Calculated properties

clean Ru(0001), reaction Ru(tmm)(CO)3 → C7H5O3Ru* + H* (by C-H scission; Ru(tmm)(CO)3 = tricarbonyl(trimethylenemethane)ruthenium) at a full inhibitor layer of 1,3-diisopropylimidazol-2-ylidene (bound by IiPr → C9H15N2* + ½ H2; 1.9 per nm²), less one molecule per cell,, cell footprint 1.57 nm²
functional: r2SCAN+rVV10
remark: not checked against measurements; other bonds change too
apparent activation energy relative to the separated reactants: -3.83 eV
activation energy E_a referenced to the adsorbed state: 0.15 eV
transition-state energy difference between the inhibited and uninhibited surfaces (inhibited − uninhibited, each at its best site): -0.20 eV
ΔE_rxn (separated reactants → adsorbed products): -4.61 eV

amorphous HfO2 with 6.7 OH per nm², carrying the product of O-H* + Mo(NtBu)2(NMe2)2 → O-Mo(NtBu)2(NMe2)* + HNMe2, reaction Mo(NtBu)2(NMe2)* + H2 → MoH(NtBu)2* + HNMe2, 2.39 nm² cell
functional: HSE06-D3(BJ)//r2SCAN+rVV10
remark: not checked against measurements; one patch of a glass that a learned potential made
apparent activation energy relative to the separated reactants: 1.37 eV
ΔE_rxn (separated reactants → adsorbed products): -0.17 eV
ΔE_r for non-interacting reactants going to non-interacting products: 0.74 eV
desorption energy E_des of the gas-phase product: 0.91 eV

clean Cu(111), reaction [C6H6N]* + Si2Cl6 → Cl* + [C6H6N]Si(SiCl3)Cl2 at a full inhibitor layer of aniline (bound by aniline → C6H6N* + ½ H2; 5.4 per nm²), cell footprint 1.48 nm²
functional: r2SCAN+rVV10
remark: not checked against measurements; a higher saddle may lie on the way; a surface atom is drawn up, over an unknown barrier; an inhibitor lifts off the surface, over an unknown barrier; an unconfirmed saddle
apparent activation energy relative to the separated reactants: 1.63 eV
activation energy E_a referenced to the adsorbed state: 1.97 eV

W(110) surface covered by half a monolayer of oxygen on triply coordinated sites in a (2×1) pattern, reaction MoCl5 → MoCl4* + Cl* at a full inhibitor layer of (dimethylamino)trimethylsilane (bound by SiMe3(NMe2) → SiC3H9* + C2H6N*; 1.2 per nm²), less one molecule per cell,, cell footprint 1.70 nm²
functional: optB88-vdW//r2SCAN+rVV10
remark: not checked against measurements; from a constrained structure, not a true saddle
apparent activation energy relative to the separated reactants: -2.52 eV
activation energy E_a referenced to the adsorbed state: 0.54 eV

clean TiN(100), reaction Co(CO)3(NO) → Co(CO)3* + NO*, cell footprint 1.16 nm²
functional: optB88-vdW//r2SCAN+rVV10
remark: r2SCAN+rVV10 missed its lab check on barriers; the saddle may be that of another motion
apparent activation energy relative to the separated reactants: -1.07 eV

clean Mo(110), reaction C8H18O3P* + H2 → OctPO3H2 + H* at a full inhibitor layer of octylphosphonic acid (bound by OctPO3H2 → PC8H18O3* + ½ H2; 5.9 per nm²), cell footprint 1.54 nm²
functional: r2SCAN+rVV10
remark: this method missed its lab check on layers' densities and losses
apparent activation energy relative to the separated reactants: 1.09 eV
ΔE_rxn (separated reactants → adsorbed products): 1.09 eV
reaction energy from the separated reactants to the separated products, with the surface annealed: 1.52 eV

amorphous WO3 surface bearing 4.1 OH groups per square nanometer, a model of the native oxide on W metal, reaction Mo(PhEt)2 → C16H19Mo* + H* (by C-H scission; Mo(PhEt)2 = bis(ethylbenzene)molybdenum), cell footprint 1.46 nm²
functional: optB88-vdW//r2SCAN+rVV10
remark: r2SCAN+rVV10 missed its lab check on barriers; a lower path may exist; one patch of a glass that a learned potential made
apparent activation energy relative to the separated reactants: 1.32 eV

Co native oxide surface model: wurtzite CoO(0001), 5.7 OH/nm², all bridging, reaction [C4H9O3P]* + Ru(tmm)(CO)3 → [C4H9O3P]Ru(tmm)(CO)2* + CO (Ru(tmm)(CO)3 = tricarbonyl(trimethylenemethane)ruthenium) at a full inhibitor layer of butylphosphonic acid (bound by BuPO3H2 → PC4H10O3* + H*; 2.8 per nm²), less one molecule per cell,, cell footprint 1.40 nm²
functional: HSE06-D3(BJ)//r2SCAN+rVV10
remark: not checked against measurements; an unconfirmed saddle
apparent activation energy relative to the separated reactants: 1.05 eV
activation energy E_a referenced to the adsorbed state: 2.04 eV

amorphous SiO2 surface bearing 4.1 OH groups per nm², reaction Mo(CO)6 → Mo(CO)5* + CO at a full inhibitor layer of octylphosphonic acid (bound by OctPO3H2 + OH* → PC8H18O3* + H2O; 4.1 per nm²), cell footprint 1.45 nm²
functional: HSE06-D3(BJ)//r2SCAN+rVV10
remark: not checked against measurements; from a constrained structure, not a true saddle; one patch of a glass that a learned potential made; the slab has a lower form
apparent activation energy relative to the separated reactants: 5.91 eV
activation energy E_a referenced to the adsorbed state: 6.43 eV
transition-state energy difference between the inhibited and uninhibited surfaces (inhibited − uninhibited, each at its best site): 5.66 eV

hydroxylated wurtzite ZnO(0001) (5.6 bridging OH/nm²), reaction MoCl5 → MoCl3* + Cl* + Cl* (in which further bonds part too), cell footprint 1.08 nm²
functional: r2SCAN+rVV10
remark: this method missed its lab check on barriers; a lower path may exist; other bonds change too; the polar slab has an unscreened field
apparent activation energy relative to the separated reactants: -4.28 eV

rutile SnO2(110), hydroxylated (terminal OH: 4.7 nm⁻², bridging OH: 4.7 nm⁻²), reaction O-H* + MoF6 → O-MoF5* + HF, cell footprint 1.29 nm²
functional: r2SCAN+rVV10
remark: this method missed its lab check on barriers; a lower path may exist; a proton moves first, over the path's highest saddle; other bonds change too; sensitive to the slab's thickness
transition-state energy (relative to the separated reactants, after a proton's move): -0.91 eV

clean Rh(111), reaction Ru(tmm)(CO)3 → C7H5O3Ru* + H* (by C-H scission; Ru(tmm)(CO)3 = tricarbonyl(trimethylenemethane)ruthenium) at a full inhibitor layer of (dimethylamino)trimethylsilane (bound by SiMe3(NMe2) → SiC5H14N* + ½ H2; 2.0 per nm²), cell footprint 0.99 nm²
functional: r2SCAN+rVV10
remark: not checked against measurements; r2SCAN+rVV10's magnetism here may be an artefact
apparent activation energy relative to the separated reactants: 0.38 eV
activation energy E_a referenced to the adsorbed state: 1.18 eV
transition-state energy difference between the inhibited and uninhibited surfaces (inhibited − uninhibited, each at its best site): 3.90 eV
ΔE_rxn (separated reactants → adsorbed products): -0.13 eV